When CH3NdO7S [P41] is calculated with r2SCAN+rVV10, the energy separation between the two highest valence bands is 0.06 eV.

When TlBa<sub>6</sub>I<sub>5</sub> [C2/m] is calculated with r2SCAN+rVV10, the n(Tl 6s) per atom summed over filled states is 1.7, the normalized first moment of the occupied Tl 6s projected density of states about E<sub>F</sub> is -6.14 eV, the n(Tl 6p) per atom summed over filled states is 4.0, the normalized first moment of the occupied Tl 6p projected density of states about E<sub>F</sub> is -0.67 eV, the n(Ba 5p) per atom summed over filled states is 6.0 and the normalized first moment of the occupied Ba 5p projected density of states about E<sub>F</sub> is -15.00 eV.

When Rb<sub>2</sub>K<sub>6</sub>Au<sub>2</sub>O [P-31m] is calculated with r2SCAN, the wavelength of the reflectance dip is 420 nm and the R at the reflectance dip is 2 %.

When 1T-Gd<sub>2</sub>CBr<sub>2</sub> is calculated with r2SCAN+rVV10, the minimum gadolinium–carbon bond distance d<sub>min</sub> is 2.58 Å and the minimum gadolinium–bromine bond distance d<sub>min</sub> is 2.92 Å.

When AgCo<sub>2</sub>F<sub>6</sub> [P-1] is calculated with HSE06, the calculated E<sub>g</sub>^dir is 0.84 eV.

When orthorhombic cesium lead tribromide is calculated with r2SCAN shifted to the HSE06 gap + spin-orbit coupling, the long-wavelength refractive index is 2.03, the high-frequency dielectric constant ε<sub>∞</sub> is 4.13, the real refractive index (589 nm) is 2.13, the optical birefringence (λ → ∞) is 0.063, the birefringence (λ = 589 nm) is 0.078 and the Abbe number is 13.

When Ni4Pd3Pt2 [C2/m] is calculated with r2SCAN, the formation energy is -0.04 eV atom⁻¹.

When YMg<sub>7</sub>Cu<sub>5</sub> [Imm2] is calculated with r2SCAN, the Fermi-level DOS projected onto Y 4d orbitals (per eV per Y atom) is 1.59 and the Fermi-level DOS projected onto Cu 3d orbitals (per eV per Cu atom) is 0.082.

When GdFeSi [P4/nmm] is calculated with r2SCAN, the DOS(E<sub>F</sub>) is 0.49 per eV per atom.

When Na2CrZr2Se6 [C2/m] is calculated with r2SCAN, the minimum chromium–selenium bond distance d<sub>min</sub> is 2.60 Å, the minimum zirconium–selenium bond distance d<sub>min</sub> is 2.67 Å and the minimum sodium–selenium bond distance d<sub>min</sub> is 2.97 Å.

When U2Rh2In [P4/mbm] is calculated with r2SCAN, the largest sphere-integrated spin magnetisation is 1.94 μ_B and the relative energy of the lowest-lying non-altermagnetic spin structure (lowest altermagnet taken as zero) is -31 meV per magnetic atom.

When ordered Hg<sub>0.4</sub>Cd<sub>0.4</sub>Zn<sub>0.2</sub>Te [I-4m2] is calculated with r2SCAN+rVV10, the energy separation between the two highest valence bands is 0.00 eV.

When La<sub>3</sub>Au<sub>4</sub>In<sub>2</sub> [C2/m] is calculated with r2SCAN, the n(La 5d) per atom summed over filled states is 2.1, the normalized first moment of the occupied La 5d projected density of states about E<sub>F</sub> is -2.49 eV, the n(La 4f) per atom summed over filled states is 0.2, the normalized first moment of the occupied La 4f projected density of states about E<sub>F</sub> is -1.85 eV, the n(Au 5d) per atom summed over filled states is 9.6 and the normalized first moment of the occupied Au 5d projected density of states about E<sub>F</sub> is -4.81 eV.

When AgOs<sub>2</sub>F<sub>12</sub> [P-1] is calculated with r2SCAN+rVV10, the Fermi-level DOS projected onto Ag 4d orbitals (per eV per Ag atom) is 0.99, the Fermi-level DOS projected onto Os 5d orbitals (per eV per Os atom) is 0.79 and the Fermi-level DOS projected onto F 2p orbitals (per eV per F atom) is 0.15.

We ran r2SCAN+U on Tl2Mn(H2P2O7)2·2H2O [P-1] and found that its electron mass 16° off the [11−1] direction is 0.83 m_e, its electron mass 23° off the [1−1−1] direction is 1.3 m_e and its electron mass 9° off the [101] direction is 1.8 m_e.

We ran r2SCAN+rVV10 shifted to the HSE06 gap on KMgInCl<sub>4</sub> [P2<sub>1</sub>/m] and found that its refractive index n<sub>b</sub> at 589 nm is 1.80, its refractive index at 589 nm nearly parallel to a* is 1.80 and its n at 589 nm along the indicatrix axis 8° from the crystallographic c axis is 1.83.

We ran r2SCAN+rVV10 on C14H20Cl2N2Na2O7S2 [C2] and found that its effective electron mass along a* is 3.8 m_e, its electron effective mass along c is 11 m_e and its electron effective mass m<sub>e</sub>* along the b direction is 13 m_e.

When ScNiPtZn [F-43m] is calculated with r2SCAN, the average volume of scandium atoms by Bader partitioning is 9.5 Å³, the average volume of nickel atoms by Bader partitioning is 14.5 Å³, the average volume of platinum atoms by Bader partitioning is 22.4 Å³ and the average volume of zinc atoms by Bader partitioning is 12.4 Å³.

We ran r2SCAN+rVV10 on TaNTe [R-3m] and found that its bulk modulus B is 64 GPa.

We ran r2SCAN on SrLaPdPt [Amm2] and found that its formation energy is -0.92 eV atom⁻¹.

When SrPd<sub>4</sub>Al<sub>8</sub> [I4/mmm] is calculated with r2SCAN, the DOS(E<sub>F</sub>) is 0.25 per eV per atom.

We ran r2SCAN+rVV10 on ordered Cd<sub>0.8</sub>Zn<sub>0.2</sub>Te [R3m] and found that its n(Te 5p) per atom summed over filled states is 5.1 and its centre of gravity of the occupied Te 5p states with respect to the top of the valence band is -2.11 eV.

We ran r2SCAN on La2Pt3ZnP4 [P-4m2] and found that its n(La 5d) per atom summed over filled states is 2.3, its normalized first moment of the occupied La 5d projected density of states about E<sub>F</sub> is -3.63 eV, its n(La 4f) per atom summed over filled states is 0.2, its normalized first moment of the occupied La 4f projected density of states about E<sub>F</sub> is -2.20 eV, its n(Pt 5d) per atom summed over filled states is 8.8 and its normalized first moment of the occupied Pt 5d projected density of states about E<sub>F</sub> is -4.48 eV.

We ran r2SCAN on Ca8CuGa2 [C2/m] and found that its imaginary dielectric function ε<sub>2</sub> (interband only) at 0.5 eV is 53, its imaginary dielectric function ε<sub>2</sub> (interband only) at 0.75 eV is 47, its imaginary dielectric function ε<sub>2</sub> (interband only) at 1 eV is 30, its imaginary dielectric function ε<sub>2</sub> (interband only) at 1.25 eV is 23, its imaginary dielectric function ε<sub>2</sub> (interband only) at 1.5 eV is 20 and its imaginary dielectric function ε<sub>2</sub> (interband only) at 2 eV is 11.

When monoclinic Cu₂HgS₃SeSn [Cm, #8] is calculated with r2SCAN, the G-modulus is 23.7 GPa, the E-modulus is 63.6 GPa, the Poisson's coefficient ν is 0.34, the volumetric mass density is 5.83 g/cm^3, the bulk modulus B is 68.0 GPa and the universal anisotropy is 0.89.

When Ni<sub>2</sub>Pd<sub>6</sub>Au<sub>3</sub> [P-1] is calculated with r2SCAN, the minimum nickel–palladium bond distance d<sub>min</sub> is 2.62 Å, the minimum nickel–gold bond distance d<sub>min</sub> is 2.73 Å and the minimum palladium–gold bond distance d<sub>min</sub> is 2.74 Å.

When Sr2Zn2O2SeS [P3m1] is calculated with HSE06, the calculated bandgap energy is 3.10 eV.

We ran r2SCAN+rVV10 shifted to the HSE06 gap on TlDyTe<sub>2</sub> [R-3m] and found that its index of refraction at 589 nm for light polarized perpendicular to the c-axis is 3.39 and its c-axis refractive index at 589 nm is 3.46.

We ran r2SCAN on Sr<sub>2</sub>MgAu<sub>3</sub>Ga<sub>4</sub> [P-4m2] and found that its real part of the dielectric constant at a wavelength of 633 nm is -9.3 and its Im(ε) at 633 nm is 18.

We ran r2SCAN on CaHfWO<sub>6</sub> [P-31c] and found that its hole effective mass m<sub>h</sub>* in the (001) plane is 4.6 m_e and its hole effective mass along c is 5.4 m_e.

We ran r2SCAN+rVV10 on BaPdNpTe3 [P21/m] and found that its principal component of the electric field gradient at the barium site is 2.56 ×10²¹ V/m², its Ba-site field-gradient asymmetry parameter is 0.22, its Ba quadrupolar coupling magnitude is 14.6 MHz, its maximum barium nuclear quadrupole resonance (NQR) frequency is 7.35 MHz, its principal component of the electric field gradient at the palladium site is -8.37 ×10²¹ V/m² and its Pd-site field-gradient asymmetry parameter is 0.95.

When CoIr6Zn [C2/m] is calculated with r2SCAN, the net magnetization is 0.00 μ_B/atom.